## amorphous SiO2 with 4.1 OH per nm², band of the C-C stretch of CH bonded to two C and Ru (the higher in wavenumber of 2 such; 2 modes per cell) at the reacting site before the step O-H* + O-Ru(C5H5)* → (O)2Ru* + CpH (earlier: RuCp2 binds at O-H and loses Cp as CpH), 1.5 nm² cell
PBEsol results
remark: not checked against measurements; one small patch, and a learned potential made the glass
IR intensity per cell from the dynamic dipole normal to the surface: 0.6 km/mol